DFT results

## the aqueous cleavage of the Sn-O bond of Sn(CH3)(OH)2-OSn(OH)2CH3 (a cluster model of a tin-oxo resist) by Cl⁻, 3 further explicit waters, etchant at 1 mol/L, a path on which the metal first binds the new group
ωB97M-V/C-PCM//B3LYP-D4 results
remark: this method missed its lab check; in ωB97M-V/SMD it lies below a neighboring minimum, so is no barrier from that side; includes the metal's uptake of water; the metal may hold too few waters; forms with a further bridge, which can be much lower, were left out
Gibbs energy of activation Δ‡G for TS1 measured from the isolated reactants (formation of the Sn-Cl bond, 25 °C): -8.1 kJ mol⁻¹

## wet-chemical oxidation of the Ge-Ge bond in a Ge(GeH3)F2-GeH3 cluster representing germanium by aqueous HO2⁻, 3 further explicit waters, etchant at 1 mol/L, multistep oxidation
LC-ωPBE-D3(BJ)/SMD//B3LYP-D4 results
remark: this method missed its lab check; no saddle was found, so a constrained structure stands in for it
Gibbs energy of activation Δ‡G for TS1 measured from the isolated reactants (formation of the Ge-O bond, 25 °C): 22.3 kJ mol⁻¹